First-principles data

ZrNiSi (space group P4/nmm) by GGA-PBEsol → bulk modulus 169 GPa
ScGe (space group Cmcm, #63), strained +1.5% in shear between [001] and [100] by PET-OMAD-S (machine-learned potential) (remark: without LO-TO splitting) → highest zone-center phonon 272 cm⁻¹